Calculated properties

| compound | symmetry | case | functional | remark | result | experimental value |
|---|---|---|---|---|---|---|
| orthorhombic La2PtAg3 | Pmm2 | - | r2SCAN | - | cell parameter a 3.739 angstrom; unit cell dimension b 4.790 angstrom; lattice parameter c 8.122 angstrom; volumetric mass density 9.092 g cm⁻³; mean NN distance 2.857 angstrom; mean separation ⟨d⟩ between silver and its 3 closest neighbors 2.729 angstrom | - |
| tetragonal Ba2Sr2Pd | P4/mmm | - | PET-OMat-S (machine-learned potential) | - | B0 17 GPa | - |
| cubic MgPtRhIn | F-43m | - | LDA | - | volume 15.5 A^3/atom | - |
| rhombohedral ordered Mg0.8Zn0.2S | R3m | - | PBEsol | - | elastic Debye temperature θD 342.7 K | - |
| ScGa4AlAs6 | P3m1 | - | r2SCAN | - | volume 23.7 A^3/atom | - |
| cubic Hf3MnO | Pm-3m | - | HSE06 | - | B0 145 GPa | - |
| rhombohedral Ge5SSe2Te2 | R3m | - | r2SCAN | doubtful: it relaxed to a cell whose proportions differ from the given one's by over 8% | C13 20.91 GPa; C33 25.88 GPa; C44 27.73 GPa; isotropic Poisson ratio (VRH) 0.227; vL (polycrystal) 3.365 km/s; S-wave velocity of the polycrystalline material 2.000 km/s | - |
| rhombohedral MgTe | R3m | - | PBEsol+D3(BJ) | - | E − EZB 1.28 meV per atom | - |
| KLaIn2I6 | R3 | - | PET-OMAD-S+D3(BJ) (machine-learned potential) | doubtful: it relaxed to a cell whose proportions differ from the given one's by over 8% | C11 16.66 GPa; C12 22.99 GPa; C13 13.36 GPa; C33 12.93 GPa; C44 1.60 GPa | - |
| cubic Cu3SbS4 | P-43m | - | r2SCAN | - | cell parameter a 5.373 angstrom; volumetric mass density 4.717 g cm⁻³; mean NN distance 2.308 angstrom | Cu3SbS4 (famatinite, I-42m): density = 4.687 g/cm³ (299 K, X-ray density) |
| rhombohedral SrPdH6 | R-3m | -0.75% strain applied along the [0001] axis | MACE-MPA-0 (machine-learned potential) | - | ΔE vs. the undeformed cell 0.075 meV per atom; uniaxial normal stress (compression negative) -0.308 GPa | - |
| monoclinic Pb4P2IBr | P2/m | - | r2SCAN | - | ΔHf -0.45 eV atom⁻¹ | - |
| tetragonal HfTiSi | P4/nmm | - | PBEsol+DMFT | - | largest lasting magnetic moment of any d shell in the paramagnetic regime 0.268 μ_B; largest instantaneous d-electron local moment 1.654 μ_B; effective mass enhancement 1.219 | - |
| Mg3CdCu2 | P4/mmm | - | optB88-vdW | - | density of states within about 0.2 eV of the Fermi energy 0.289 states/eV per atom | - |
| Ti5Mo | Cmmm | - | r2SCAN | - | lowest zone-center optical phonon frequency (negative if imaginary) 96.55 cm-1 | - |
| rhombohedral NaRuO3 | R-3c | - | PBEsol+SOC | - | density of states within about 0.2 eV of the Fermi energy 0.437 states/eV per atom; largest atomic spin magnetic moment 1.033 μ_B; magnitude of the largest atomic orbital magnetic moment 0.019 μ_B | - |